First-principles data

Task: estimate the HSE06@PBE result for Mg3CdO4 (#221) ((001)-plane biaxial strain: -1%).
Answer: theoretical smallest valence-to-conduction band gap at the same k-point 4.842 eV